MS-B86bl gives B on the N site (next to 6 V) in rhombohedral Ti₂V₂CN₃ (space group R3̄m, No. 166) (substituted fraction x = 1/12) a DOS within ~0.4 eV of EF of 0.480 states/eV per atom.

HSE06+D3(BJ) gives Nb on the Ta site in triclinic Ta₂Pt₃S₂Se₈ (space group P1̄, No. 2) (substituted fraction x = 1/4) a DOS within ~0.4 eV of EF of 0.180 states/eV per atom.